Task: estimate the Boltzmann equation in r2SCAN result for BaThFe6Ir2Sb24 (space group R-3) (temperature: 300).
Answer: mean lattice thermal conductivity in r2SCAN at 300 K 2.28 W/(m K), lattice thermal conductivity in its worst direction at 300 K by the Boltzmann equation in r2SCAN 2.28 W/(m K), ratio of the best direction's lattice thermal conductivity to the worst's at 300 K by the Boltzmann equation in r2SCAN 1.00, mean width of the phonons, as a share of their frequency, at 300 K by the Boltzmann equation in r2SCAN 0.90 % and share of the lattice thermal conductivity that is tunnelling between modes at 300 K by the Boltzmann equation in r2SCAN 11.00 %

Task: estimate the r2SCAN, Reuss's bound at 300 K result for Zr$_3$GeO$_8$ (space group I-42m).
Answer: Reuss bulk modulus at 300 K by r2SCAN 208.3 GPa

Q: What does r2SCAN give for a (101)-oriented CdGaAlSiAs$_4$ surface (space group P222$_1$)?
A: The surface energy is 0.66 J/m2.

Q: What does Boltzmann equation in PET-MAD, on a structure that the potential relaxed and DFT didn't give for LiBe2BO4 (space group I-42m) (temperature: 300)?
A: The mean lattice thermal conductivity at 300 K by the Boltzmann equation in a learned potential is 90.92 W/(m K), the lattice thermal conductivity in its best direction at 300 K by the Boltzmann equation in a learned potential is 92.05 W/(m K), the lattice thermal conductivity in its worst direction at 300 K by the Boltzmann equation in a learned potential is 90.36 W/(m K), the ratio of the best direction's lattice thermal conductivity to the worst's at 300 K by the Boltzmann equation in a learned potential is 1.02, the mean lattice thermal conductivity with one isotope of each element at 300 K by the Boltzmann equation in a learned potential is 95.90 W/(m K) and the mean width of the phonons, as a share of their frequency, at 300 K by the Boltzmann equation in a learned potential is 0.29 %.

Task: estimate the r2SCAN+rVV10 result for the (001) surface of HgIn2Te2 (space group P21/m).
Answer: surface energy 0.37 J/m2

Task: estimate the r2SCAN+DMFT at 600 K with a fixed double counting, paramagnetic, with an assumed rate for phonons result for Th11Fe12C18 (space group I-43m) (double counting: fixed, bands: r2scan, kelvin: 600).
Answer: resistivity at 600 K by DMFT 177 μΩ cm and paramagnet's Seebeck coefficient at 600 K by DMFT -4 μV/K

Q: What does r2SCAN+rVV10 give for Cs$_4$OI$_2$ (space group I4/mmm)?
A: The net magnetic moment is 0.00 μB/atom.

Q: What does r2SCAN+rVV10, for the best-conducting or the mean polarisation give for Zn3In20SnO32 (space group P-43m)?
A: The energy of the lowest plasmon for the best-conducting or the mean polarisation is 1.42 eV.